First-principles data

gas-phase dissociative ionization e⁻ + HfCl(OMe) → Hf(OMe)⁺ + Cl + 2 e⁻ by CCSD(T)//ωB97X-D3(BJ) (remark: not checked against measurements; the spin-orbit correction may lower a closed shell slightly too much; spin-contaminated) -> thermochemical threshold energy at 0 K 11.38 eV
gas-phase DEA channel SnF2(OH)2 + e⁻ → SnF2(OH) + OH⁻ by B2GP-PLYP-D3(BJ)//ωB97X-D3(BJ) (remark: not checked against measurements) -> thermochemical threshold energy at 0 K 1.93 eV
gas-phase dissociative ionization e⁻ + CuCp(NH3) → CuCp + NH3⁺ + 2 e⁻ by ωB97M-V//ωB97X-D3(BJ) (remark: not checked against measurements) -> thermochemical threshold energy at 0 K 11.53 eV
F-atom loss on electron ionization of gaseous TaOF (products: TaO⁺ + F + 2 e⁻) by PBE0-D3(BJ)//ωB97X-D3(BJ) (remark: not checked against measurements) -> thermochemical threshold energy at 0 K 13.74 eV
gas-phase dissociative ionization e⁻ + ZnMe(NCO) → ZnMe + NCO⁺ + 2 e⁻ by r2SCAN-D4//ωB97X-D3(BJ) (remark: not checked against measurements) -> thermochemical threshold energy at 0 K 16.20 eV
gas-phase ion-pair formation e⁻ + SiMe(NEt2) → Si(NEt2)⁺ + CH3⁻ + e⁻ by CCSD(T)//ωB97X-D3(BJ) (remark: not checked against measurements) -> thermochemical threshold energy at 0 K 9.12 eV
gas-phase ion-pair dissociation e⁻ + SnClBr3 → SnBr3⁺ + Cl⁻ + e⁻ by CCSD(T)//ωB97X-D3(BJ) (remark: not checked against measurements) -> thermochemical threshold energy at 0 K 8.20 eV
electron-impact ion-pair formation from gas-phase InCl3(OH2) producing InCl3⁻ and H2O⁺ by ωB97M-V//ωB97X-D3(BJ) (remark: not checked against measurements) -> thermochemical threshold energy at 0 K 10.86 eV
Br⁻/AlBr3(py) DEA channel (gas phase, AlBr2(py) as the neutral fragment), py: pyridine by B2GP-PLYP-D3(BJ)//ωB97X-D3(BJ) (remark: not checked against measurements) -> thermochemical threshold energy at 0 K 1.35 eV
Cl⁺ fragment ion production via e⁻ + OsO2Cl2 → OsO2Cl + Cl⁺ + 2e⁻ in the gas phase by r2SCAN-D4//ωB97X-D3(BJ) (remark: not checked against measurements) -> thermochemical threshold energy at 0 K 15.64 eV
MoCl4⁻ formation by electron attachment to gas-phase MoFCl4 with loss of a neutral fluorine atom by CCSD(T)//ωB97X-D3(BJ) (remark: not checked against measurements; some of this molecule's thresholds have a large triples correction) -> thermochemical threshold energy at 0 K 0.49 eV
Cl⁺ fragment ion production via e⁻ + SiCl2(NH2)2 → SiCl(NH2)2 + Cl⁺ + 2e⁻ in the gas phase by r2SCAN-D4//ωB97X-D3(BJ) (remark: not checked against measurements) -> thermochemical threshold energy at 0 K 17.84 eV